Simulation summary

Compound & Space group & Case & Functional & Remark & E$_{vac}$ − E$_{CBM}$ [eV] \\
\hline
Ag$_{4}$BrClI$_{2}$ & I4mm, no. 107 & two-dimensional (2D) nanosheet, layer number N = 1 & rVV10 & doubtful & 4.7 \\
In2Al3As5 & I-4m2 & (100) surface, 4.1 Å film & PBEsol & - & 3.8 \\
NaSnN (11$\bar{2}$0) & P6$_{3}$mc, no. 186 & 5.0 Å slab & r2SCAN+D3(BJ) & - & 3.2 \\
AlGaCl$_{6}$ & C2, no. 5 & two-dimensional (2D) nanosheet, 2 monolayers & LDA & - & 4.4 \\